Calculated properties

a free-standing Hf0.5Zr0.5O2 slab (parent phase: monoclinic P21/c, orientation: (001), cation layers: 6) (Hf and Zr occupying alternate planes, O adatoms in a peroxide configuration, 1 per side per 27 Å² surface cell) was studied in one-shot HSE06 on r2SCAN+rVV10 orbitals and geometries (remark: not checked against measurements), where its surface energy (mean of both faces, relative to the crystal and free O2 at 0 K) equals 1.70 J/m2, its energy relative to the bulk monoclinic (P21/c) phase and free O2 at 0 K equals 469.4 meV per cation, its energy of the crystal that it was cut from relative to the bulk monoclinic (P21/c) phase equals 0.1 meV per cation, its energy change from the bare film (per O added as a peroxide, taking up O2, negative if favorable) equals 0.253 eV and its change in ionisation energy from the bare film (from the bulk band edge, mean of both faces) equals 0.03 eV.
the reaction Rh(acac)* → Rh(CH3C(O)CHC(CH2)O)* + H* on Rh(211) (acac: acetylacetonate) was studied in harmonic transition-state theory on RPBE//rev-vdW-DF2, where its log10 of the forward rate constant in s⁻¹ (200 °C) equals 8.2, its log10 of the forward rate constant in s⁻¹ (300 °C) equals 9.0, its log10 of the forward rate constant in s⁻¹ (400 °C) equals 9.5 and its log10 of the backward rate constant in s⁻¹ (300 °C, per site at unit coverages) equals 6.0.
Within r2SCAN ΔSCF, V(O)-F(O) in sinoite (disilicon dinitride oxide) (charge +1, atom: F with 2 Si at 1.78 to 1.79 Å, part of the defect) (remark: such values missed their lab check, which had only other elements) is found to have a core-level F 1s binding-energy shift (relative to F on O's site at charge +1) of -0.03 eV, an initial-state part of the F 1s shift (relative to F on O's site at charge +1) of -0.03 eV and a final-state (screening) part of the F 1s shift (relative to F on O's site at charge +1) of 0.00 eV.
Within DD-PBE0 on HSE06 geometries, Si(Zr) in monoclinic zirconia (charge -1, spin 1/2, about C1 symmetry, nucleus: O with 3 Zr at 2.06 to 2.17 Å, 2.82 Å from the atom with the most spin) is found to have an isotropic ¹⁷O hyperfine coupling a of -25.5 MHz, an axial ¹⁷O hyperfine coupling b (A∥ = a + 2b) of -2.36 MHz, a quadrupole coupling eQVzz/h of ¹⁷O of -0.91 MHz and a net spin on the atom (in its Voronoi cell) of 0.033 electrons.
the heterostructure of two (110)-oriented body-centered cubic molybdenum leads separated by 4 atomic planes of (001)-oriented TaC in the rock-salt structure (bottom/middle/top, surface cell ratio 7:5:7, ε_max = 0.8%, in-plane rotation of close-packed rows between adjacent crystals 9° (lower interface), 9° (upper interface)) was studied in r²SCAN (remark: this method missed its lab check; an idealized interface), where its work of adhesion (between the TaC and the upper Mo) equals 3.31 J/m².
the Si vacancy on Si-terminated MnP-type PdSi(011) (ideal cut, lowest-energy termination) was studied in r²SCAN (remark: not checked against measurements; this ideal face wouldn't be stable in equilibrium), where its Vineyard attempt frequency (across [100]) equals 50 THz and its magnitude of the saddle's imaginary frequency (across [100]) equals 1.8 THz.
Within r2SCAN+rVV10, a freestanding HfO2 membrane with (111) faces and 8 cation layers, derived from the polar oIII polymorph (Pca2_1) (polarization axis c, lattice free to relax in plane, areas based on the as-cleaved geometry, adsorbate-free) (remark: not checked against measurements) is found to have a mean cation Bader charge in cation layer 1 (counted from the polarization's positive face) of 2.63 e, a mean cation Bader charge in cation layer 2 (counted from the polarization's positive face) of 2.66 e, a mean cation Bader charge in cation layer 3 (counted from the polarization's positive face) of 2.66 e, a mean cation Bader charge in cation layer 4 (counted from the polarization's positive face) of 2.66 e, a mean cation Bader charge in cation layer 5 (counted from the polarization's positive face) of 2.66 e and a mean cation Bader charge in cation layer 6 (counted from the polarization's positive face) of 2.66 e.
Within HSE06, Y on Si's site in 4H-SiC (space group P63mc) (4H polytype, charge 0, spin 1/2, on the quasi-cubic site of Si, about Cs symmetry, nucleus: C with 3 Si at 1.81 to 1.83 Å and 1 Y at 2.20 Å, 3.77 Å from the atom with the most spin, mean of 2 alike) is found to have an isotropic ¹³C hyperfine coupling a of 2.79 MHz, an axial ¹³C hyperfine coupling b (A∥ = a + 2b) of 3.89 MHz, a net spin on the atom (in its Voronoi cell) of 0.038 electrons, a net s spin on the atom (in its PAW sphere) of 0.001 electrons and a net p spin on the atom (in its PAW sphere) of 0.021 electrons.
the aqueous reaction H2O + Si(OH)3(CH2Cl) → CH3Cl + Si(OH)4 (undissociated molecules at 1 mol/L in pure water, no explicit solvent) was studied in ωB97M-V/C-PCM//B3LYP-D4 (remark: checked against only a few measurements), where its Gibbs energy of reaction at 25 °C equals -118.2 kJ/mol.
wurtzite GaN with La on 8.33% of the cation sites (stress-free, one quasi-random Ga44La4N48 cell) was studied in PBEsol (remark: not checked against measurements), where its electromechanical coupling kt² equals 2.3 %.
Within HSE06, Re(Si) in α-quartz silica (μ_tot(q = +2) = 1 μB, μ_tot(q = +1) = 2 μB) (remark: such barriers missed their lab check, and real ones can be far lower) is found to have a Marcus capture barrier (hole capture at charge +1) of 0.02 eV.
A Ga atom (neighbours O at 1.85, 1.87 and 1.88 Å; H at 1.54 Å; nearest metal Ga at 3.00 Å; 1.54 Å from the defect) at an O vacancy holding one H (charge -1; as H on metal; the missing O was bonded to 2 In and 1 Ga; nearest metals In at 1.8 Å, In at 2.1 Å, Ga at 2.1 Å, In at 3.7 Å and Ga at 3.7 Å) in amorphous oxide of In and Ga in the atomic ratio 1:1 was studied in LAK ΔSCF on r2SCAN geometries (remark: not checked against measurements; a learned potential made the glass; metals trap two of the electrons, and in HSE06 such forms are almost never as stable as charge +1; without the cell's charged background, about 0.2 eV higher per unit of positive charge), where its core-level Ga 2p binding-energy shift (relative to its element's mean in the defect-free film) equals -0.39 eV.